First-principles data

At the optB88-vdW level, WMoS4 (P-6m2) shows a m$_h$* (harmonic average over directions) of 0.677 m₀.